Simulation summary

HSE06 gives MgZr3N (Cmcm) a N(E) within ~0.4 eV of E_F of 0.449 states/eV per atom.
r2SCAN predicts that a neutral Nb monovacancy (V_Nb) in ordered Ta1.75Nb0.25N (#156) (48-atom cell) has a N(E) within ~0.4 eV of E_F of 0.418 states/eV per atom.
LDA gives substitutional Bi on the Ti site (Bi_Ti) (site 2 of 5) in Ti5V3Al2N6 (#156) (20% Bi) a N(E) within ~0.4 eV of E_F of 0.441 states/eV per atom.
r2SCAN gives substitutional Zr on the Nb site (Zr_Nb) in A15 Nb3Sb (1 in 24) a N(E) within ~0.4 eV of E_F of 0.756 states/eV per atom.
r2SCAN+rVV10 predicts that substitutional Sn on the vanadium site (Sn_V) in MgV2O4 (#141) (1 in 8) (remark: not the ground state) has a N(E) within ~0.4 eV of E_F of 0.311 states/eV per atom, a spin polarization near the Fermi level of 99.92 %, a net spin magnetisation per cell of 15 μB and a largest on-site spin moment of 1.842 μB.
SG4 gives a neutral V vacancy (site 1 of 3) in HfTa2V3C6 (P4mm) (48-atom cell) a N(E) within ~0.4 eV of E_F of 0.387 states/eV per atom.
PBEsol gives a neutral Zn monovacancy (V_Zn) in Au6ZnGa (#12) (32-atom cell) (remark: doubtful) a N(E) within ~0.4 eV of E_F of 0.271 states/eV per atom.
BLYP predicts that a neutral Ga monovacancy (V_Ga) (next to 6 Ga, 3 Nb and 3 Zr) in Zr3NbGa2C2 (#156) (32-atom cell) has a N(E) within ~0.4 eV of E_F of 0.488 states/eV per atom.